DFT-PBEsol run on trigonal Ge6Si5C in P3m1, no. 156, under biaxial strain of -2.4% in the (11-20) plane finished: mean atomic volume = 19.1 A^3/atom